We ran r²SCAN on Y7Th2C3N3F6 [Cm] and found that its bulk elastic modulus is 134 GPa.
When LiIn4Al3As6Te2 [P-4] is calculated with r²SCAN+rVV10, the formation energy from the elements is -0.53 eV/atom.
We ran r²SCAN on Ti5Re3Ru [I4mm] and found that its V/N is 15.2 Å³ per atom.
When W8OsSi18 [I4/mmm] is calculated with r²SCAN, the modulus of rigidity is 186 GPa and the elastic modulus (E) is 441 GPa.
When herzenbergite (SnS) is calculated with rev-vdW-DF2, the formation energy from the elements is -0.54 eV/atom. Experiment gives it a formation enthalpy of -100 kJ/mol (298 K).
We ran GGA-PBEsol on Sc3ZrC3 [I4132] and found that its V/N is 14.6 Å³ per atom.
We ran r²SCAN on Lu14Si14O47 [Cm] and found that its mass per unit volume is 6.19 g/cm³, its energy relative to competing phases is 39 meV per atom and its cohesive energy (E_coh) is 6.83 eV/atom.
We ran r²SCAN with independent particles and HSE06's gap on In3AlO6 [R-3] (gap: HSE06, wavelength: 589, thickness: 500) and found that its variation of the optical absorption onset with polarisation is 0.10 eV, its absorption coefficient at 589 nm is 0.00 per μm, its photovoltaic efficiency limit for an absorber thickness of 500 nm is 0.3 %, its electronic contribution to the relative permittivity at the independent-particle level is 3.71 and its Abbe number is 29.8.
We ran r²SCAN on GaTi8N4 [I4/m] and found that its V/N is 12.5 Å³ per atom.
When BiBAsO3(BO3) [P213] is calculated with DD-r²SCANH with spin-orbit coupling, the bandgap difference (lowest direct − fundamental, DD-r2SCANH) is 0.03 eV.
We ran r²SCAN+rVV10 on CsZr18Si18Te18 [I4/mmm] and found that its percentage of total facet area from the dominant form in the equilibrium morphology is 84 %, its flatness of the minimum-surface-energy crystal shape is 10.54, its particle elongation (Gibbs–Wulff construction) is 1 and its sphericity of the Wulff shape is 0.43.
We ran HSE06+D3 on HgZnAsI [Pmma] and found that its net magnetic moment μ is 0.00 μ_B/atom.